When a (100)-oriented surface of AlInAsSb (space group Pmn21) (film thickness 10.8 Å) is calculated with HSE, the calculated VBM–CBM gap is 1.70 eV. We ran r²SCAN on a (11-20)-oriented surface of OsCoF6 (space group R-3) (film thickness 5.2 Å) and found that its calculated VBM–CBM gap is 0.70 eV. We ran HSE12s on a (11-20)-oriented surface of Mg5CaP4 (space group P-3m1) (film thickness 6.3 Å) and found that its calculated VBM–CBM gap is 1.56 eV. When a (110)-oriented film of InCuRhZr (t ≈ 9 Å, outermost Cu atoms replaced with Co) is calculated with HSE12+SOC, the calculated VBM–CBM gap is 0.00 eV. When a (010)-oriented surface of AuSrSbTe3 (space group P21/m) (film thickness 6.6 Å) is calculated with HSE12, the calculated VBM–CBM gap is 1.44 eV. When a (100)-oriented surface of MoZrN (space group P4/nmm) (film thickness 6.4 Å) is calculated with HSE, the calculated VBM–CBM gap is 0.00 eV. When a (010)-oriented surface of AlGa2Mg3 (space group Ibam) (film thickness 21.3 Å) is calculated with HSE, the calculated VBM–CBM gap is 0.00 eV. When a (100)-oriented surface of Ga2In2Mg7 (space group C2/m) (film thickness 10.3 Å) is calculated with WC, the calculated VBM–CBM gap is 0.00 eV. We ran HISS on Zn3STe2 (space group Imm2) and found that its calculated VBM–CBM gap is 2.36 eV. We ran GGA-PBEsol on a (100)-oriented surface of CaRb2Cl2I2 (space group I4/mmm) (film thickness 10.6 Å) and found that its calculated VBM–CBM gap is 3.90 eV. We ran HSE on Fe3Pt2Si2 (space group C2/m) (remark: doubtful: it relaxed to a cell whose proportions differ from the given one's by over 8%) and found that its calculated VBM–CBM gap is 0.00 eV. We ran HSE on the (0001) surface of VPd3 (space group P63/mmc) (4.4 Å film) and found that its calculated VBM–CBM gap is 0.00 eV. We ran HISS on CoPtNi3 (space group I4mm) and found that its calculated VBM–CBM gap is 0.00 eV. When P2S3 (space group P21/c) is calculated with HSE06+D3, the calculated VBM–CBM gap is 3.31 eV. When a (110)-oriented surface of Mo5Ta4Ti (space group P4/mmm) (film thickness 9.0 Å) is calculated with HISS, the calculated VBM–CBM gap is 0.00 eV. We ran HSE on a (010)-oriented surface of Cu5RuTi6 (space group Cmm2) (film thickness 6.5 Å) and found that its calculated VBM–CBM gap is 0.00 eV. We ran HSE on the (100) surface of NaMg2AlS4 (space group I-42m) (12.0 Å film) and found that its calculated VBM–CBM gap is 3.14 eV. We ran DFT-LDA on a (11-20) film of AgInSe2 (about 9 Å thick (on the ordered crystal's own axes)) and found that its calculated VBM–CBM gap is 0.57 eV. We ran HISS on the (010) surface of Sr2HfPbO6 (space group P21/c) (5.9 Å film) and found that its calculated VBM–CBM gap is 4.06 eV. We ran GGA-PBEsol on a (100)-oriented surface of CdBeSe2 (space group Pna21) (film thickness 13.5 Å) and found that its calculated VBM–CBM gap is 1.95 eV. We ran HSE on a (110)-oriented surface of InRhZrMg (space group F-43m) (film thickness 9.3 Å) and found that its calculated VBM–CBM gap is 0.00 eV. We ran BEEF-vdW on Y6As5Bi (space group C2/m) and found that its calculated VBM–CBM gap is 0.00 eV. When Ge4RuP4 (space group P1) is calculated with PBEsol0, the calculated VBM–CBM gap is 2.59 eV. We ran HSE06+D3 on a 2D slab of HfSSe (space group Cm) (1L) and found that its calculated VBM–CBM gap is 1.54 eV.